Relaxed structures from a DFT study of O3 adsorbed on Rh(211) precovered with 1.7 (EtCp) per nm²

They can include metastable forms and reference structures, such as a clean host or a free molecule. Learned potentials proposed many of the starting structures, and made any amorphous part.

A slab (C21H27O3Rh120), relaxed in rev-vdW-DF2 with the first 60 atoms held:
171
Lattice="13.4753 0 0 -2.6951 13.2031 0 0 0 27.5" pbc="T T F"
Rh 6.738 0 6
Rh -0.27 1.32 6
Rh 6.199 2.641 6
Rh -0.808 3.961 6
Rh 5.66 5.281 6
Rh -1.347 6.601 6
Rh 5.121 7.922 6
Rh -1.887 9.242 6
Rh 4.582 10.562 6
Rh -2.426 11.883 6
Rh 2.156 0.44 6.778
Rh 8.624 1.76 6.778
Rh 1.617 3.081 6.778
Rh 8.085 4.401 6.778
Rh 1.078 5.721 6.778
Rh 7.546 7.042 6.778
Rh 0.539 8.362 6.778
Rh 7.007 9.682 6.778
Rh 0 11.002 6.778
Rh 6.468 12.323 6.778
Rh 11.05 0.88 7.556
Rh 4.043 2.2 7.556
Rh 10.511 3.521 7.556
Rh 3.504 4.841 7.556
Rh 9.972 6.161 7.556
Rh 2.965 7.482 7.556
Rh 9.433 8.802 7.556
Rh 2.426 10.122 7.556
Rh 8.894 11.443 7.556
Rh 1.887 12.763 7.556
Rh 0 0 8.334
Rh 6.468 1.32 8.334
Rh -0.539 2.641 8.334
Rh 5.929 3.961 8.334
Rh -1.078 5.281 8.334
Rh 5.39 6.601 8.334
Rh -1.617 7.922 8.334
Rh 4.851 9.242 8.334
Rh -2.156 10.562 8.334
Rh 4.312 11.883 8.334
Rh 8.894 0.44 9.112
Rh 1.887 1.76 9.112
Rh 8.355 3.081 9.112
Rh 1.347 4.401 9.112
Rh 7.816 5.721 9.112
Rh 0.808 7.042 9.112
Rh 7.277 8.362 9.112
Rh 0.27 9.682 9.112
Rh 6.738 11.002 9.112
Rh -0.269 12.323 9.112
Rh 4.312 0.88 9.89
Rh 10.78 2.2 9.89
Rh 3.773 3.521 9.89
Rh 10.241 4.841 9.89
Rh 3.234 6.161 9.89
Rh 9.702 7.482 9.89
Rh 2.695 8.802 9.89
Rh 9.163 10.122 9.89
Rh 2.156 11.443 9.89
Rh 8.624 12.763 9.89
Rh 13.192 1.316 10.653
Rh 6.18 2.636 10.659
Rh 12.65 3.956 10.655
Rh 5.639 5.282 10.662
Rh 12.11 6.605 10.663
Rh 5.104 7.921 10.66
Rh 11.579 9.241 10.662
Rh 4.571 10.556 10.661
Rh 11.035 11.878 10.67
Rh 4.022 13.199 10.661
Rh 2.134 0.436 11.425
Rh 8.604 1.754 11.385
Rh 1.594 3.062 11.415
Rh 8.061 4.408 11.392
Rh 1.049 5.718 11.399
Rh 7.518 7.049 11.417
Rh 0.524 8.381 11.421
Rh 6.992 9.667 11.417
Rh -0.013 10.994 11.426
Rh 6.446 12.307 11.398
Rh 11.05 0.865 12.182
Rh 4.042 2.195 12.187
Rh 10.504 3.53 12.177
Rh 3.506 4.834 12.192
Rh 9.966 6.185 12.201
Rh 2.961 7.495 12.199
Rh 9.434 8.802 12.193
Rh 2.427 10.128 12.187
Rh 8.901 11.422 12.206
Rh 1.885 12.77 12.216
Rh 13.47 0.002 13.033
Rh 6.469 1.326 13.041
Rh 12.922 2.639 13.034
Rh 5.93 3.953 13.03
Rh 12.377 5.283 13.029
Rh 5.39 6.606 13.033
Rh 11.853 7.93 13.025
Rh 4.849 9.253 13.037
Rh 11.315 10.553 13.029
Rh 4.309 11.892 13.027
Rh 8.875 0.449 13.693
Rh 8.336 3.069 13.691
Rh 1.306 4.419 13.672
Rh 7.799 5.684 13.679
Rh 0.78 7.008 13.669
Rh 6.712 11.033 13.685
Rh -0.298 12.316 13.673
Rh 1.813 1.766 13.831
Rh 7.222 8.357 13.818
Rh 0.221 9.664 13.888
Rh 10.718 2.194 14.413
Rh 3.696 3.525 14.446
Rh 10.189 4.796 14.411
Rh 3.19 6.155 14.403
Rh 2.161 11.43 14.444
Rh 8.572 12.792 14.423
Rh 4.231 0.879 14.473
Rh 9.633 7.444 14.483
Rh 2.651 8.758 14.48
Rh 9.093 10.116 14.482
C 1.949 1.891 15.989
C 7.322 8.402 15.968
C 0.183 8.928 15.974
C 0.153 10.359 16.019
H -0.688 8.282 16.089
H 4.923 10.836 16.08
H 6.277 8.209 16.237
H -0.752 10.951 16.161
H 10.311 12.227 16.249
C 2.997 0.888 16.268
H 0.909 1.706 16.283
C 2.582 3.203 16.266
H 4.398 5.841 16.312
C 8.369 7.397 16.258
C 1.556 8.5 16.313
C 7.944 9.713 16.273
C 1.5 10.854 16.358
H 1.995 4.079 16.549
H 8.134 6.367 16.535
C 4.229 1.565 16.554
C 3.976 3.014 16.577
C 9.586 8.078 16.588
C 9.323 9.525 16.634
C 2.354 9.674 16.558
H 7.353 10.582 16.562
H 0.051 13.082 16.592
H 5.906 3.882 16.841
H 1.765 7.523 16.755
H 1.629 11.735 16.996
H 5.095 1.122 17.051
H 10.435 7.628 17.106
C 4.538 10.878 17.113
H 4.02 11.843 17.227
C 4.903 3.958 17.298
C 4.461 5.417 17.343
H 4.144 8.747 17.265
C 9.997 11.934 17.272
C 3.605 9.701 17.392
H 11.225 10.152 17.374
H 8.951 12.253 17.415
C 10.166 10.433 17.487
H 3.479 5.535 17.826
H 5.386 10.873 17.813
H 5.187 6.032 17.896
H 10.614 12.492 17.993
H 5.015 3.585 18.335
H 3.287 9.735 18.453
H 9.932 10.2 18.544
O -0.79 11.558 19.812
O -1.091 11.467 21.082
O 11.211 11.002 21.378

A slab (C21H27O3Rh120), relaxed in rev-vdW-DF2 with the first 60 atoms held:
171
Lattice="13.4753 0 0 -2.6951 13.2031 0 0 0 25" pbc="T T F"
Rh 6.738 0 6
Rh -0.27 1.32 6
Rh 6.199 2.641 6
Rh -0.808 3.961 6
Rh 5.66 5.281 6
Rh -1.347 6.601 6
Rh 5.121 7.922 6
Rh -1.887 9.242 6
Rh 4.582 10.562 6
Rh -2.426 11.883 6
Rh 2.156 0.44 6.778
Rh 8.624 1.76 6.778
Rh 1.617 3.081 6.778
Rh 8.085 4.401 6.778
Rh 1.078 5.721 6.778
Rh 7.546 7.042 6.778
Rh 0.539 8.362 6.778
Rh 7.007 9.682 6.778
Rh 0 11.002 6.778
Rh 6.468 12.323 6.778
Rh 11.05 0.88 7.556
Rh 4.043 2.2 7.556
Rh 10.511 3.521 7.556
Rh 3.504 4.841 7.556
Rh 9.972 6.161 7.556
Rh 2.965 7.482 7.556
Rh 9.433 8.802 7.556
Rh 2.426 10.122 7.556
Rh 8.894 11.443 7.556
Rh 1.887 12.763 7.556
Rh 0 0 8.334
Rh 6.468 1.32 8.334
Rh -0.539 2.641 8.334
Rh 5.929 3.961 8.334
Rh -1.078 5.281 8.334
Rh 5.39 6.601 8.334
Rh -1.617 7.922 8.334
Rh 4.851 9.242 8.334
Rh -2.156 10.562 8.334
Rh 4.312 11.883 8.334
Rh 8.894 0.44 9.112
Rh 1.887 1.76 9.112
Rh 8.355 3.081 9.112
Rh 1.347 4.401 9.112
Rh 7.816 5.721 9.112
Rh 0.808 7.042 9.112
Rh 7.277 8.362 9.112
Rh 0.27 9.682 9.112
Rh 6.738 11.002 9.112
Rh -0.269 12.323 9.112
Rh 4.312 0.88 9.89
Rh 10.78 2.2 9.89
Rh 3.773 3.521 9.89
Rh 10.241 4.841 9.89
Rh 3.234 6.161 9.89
Rh 9.702 7.482 9.89
Rh 2.695 8.802 9.89
Rh 9.163 10.122 9.89
Rh 2.156 11.443 9.89
Rh 8.624 12.763 9.89
Rh 13.192 1.317 10.653
Rh 6.18 2.636 10.658
Rh 12.649 3.956 10.655
Rh 5.639 5.281 10.661
Rh 12.109 6.604 10.662
Rh 5.104 7.921 10.66
Rh 11.579 9.241 10.661
Rh 4.572 10.556 10.66
Rh 11.035 11.879 10.668
Rh 4.023 13.199 10.661
Rh 2.134 0.435 11.425
Rh 8.604 1.754 11.386
Rh 1.594 3.062 11.415
Rh 8.061 4.408 11.391
Rh 1.048 5.718 11.399
Rh 7.517 7.048 11.416
Rh 0.524 8.379 11.417
Rh 6.992 9.667 11.416
Rh -0.013 10.995 11.425
Rh 6.446 12.307 11.397
Rh 11.05 0.863 12.186
Rh 4.043 2.196 12.186
Rh 10.504 3.53 12.177
Rh 3.505 4.834 12.191
Rh 9.965 6.187 12.202
Rh 2.962 7.494 12.198
Rh 9.434 8.802 12.191
Rh 2.428 10.127 12.185
Rh 8.9 11.425 12.204
Rh 1.885 12.771 12.214
Rh 13.472 0.003 13.03
Rh 6.47 1.326 13.04
Rh 12.922 2.639 13.034
Rh 5.93 3.952 13.029
Rh 12.376 5.283 13.029
Rh 5.388 6.604 13.032
Rh 11.852 7.931 13.022
Rh 4.847 9.252 13.037
Rh 11.313 10.553 13.027
Rh 4.311 11.893 13.027
Rh 8.875 0.45 13.693
Rh 8.336 3.069 13.691
Rh 1.305 4.419 13.672
Rh 7.798 5.684 13.68
Rh 0.779 7.009 13.668
Rh 6.71 11.034 13.683
Rh -0.298 12.316 13.674
Rh 1.814 1.766 13.83
Rh 7.221 8.347 13.813
Rh 0.224 9.664 13.869
Rh 10.717 2.197 14.413
Rh 3.695 3.526 14.445
Rh 10.189 4.798 14.412
Rh 3.189 6.156 14.402
Rh 2.164 11.428 14.439
Rh 8.58 12.795 14.427
Rh 4.234 0.88 14.467
Rh 9.635 7.447 14.485
Rh 2.647 8.758 14.481
Rh 9.082 10.114 14.473
C 1.952 1.895 15.988
C 7.314 8.372 15.962
C 0.166 8.927 15.951
C 0.137 10.356 15.99
H -0.708 8.285 16.07
H 4.86 10.902 16.127
H -0.762 10.951 16.145
H 6.276 8.142 16.231
C 7.882 9.709 16.246
H 9.936 12.363 16.235
C 3.002 0.893 16.263
H 0.914 1.705 16.283
C 2.581 3.208 16.266
H 4.383 5.851 16.315
C 8.401 7.413 16.269
C 1.534 8.498 16.307
C 1.48 10.848 16.341
C 4.232 1.574 16.547
H 1.992 4.083 16.549
H 7.254 10.562 16.505
C 3.975 3.023 16.574
H 8.207 6.383 16.571
C 9.589 8.15 16.585
C 9.267 9.586 16.613
C 2.329 9.67 16.558
H 0.057 13.093 16.604
H 5.902 3.898 16.836
H 1.736 7.523 16.758
H 5.099 1.133 17.043
H 1.599 11.736 16.971
H 10.462 7.744 17.101
C 4.482 10.899 17.165
C 4.9 3.969 17.296
C 4.451 5.425 17.345
H 4.124 8.758 17.273
H 11.133 10.393 17.291
H 3.953 11.852 17.321
C 9.714 12.031 17.278
C 3.567 9.7 17.409
C 10.056 10.555 17.452
H 8.655 12.242 17.493
H 3.47 5.539 17.832
H 5.176 6.043 17.896
H 5.338 10.88 17.857
H 10.329 12.651 17.946
H 5.016 3.593 18.331
H 3.223 9.71 18.462
H 9.888 10.276 18.512
O -0.623 12.165 18.634
O 0.31 10.175 19.032
O 0.036 11.381 19.468
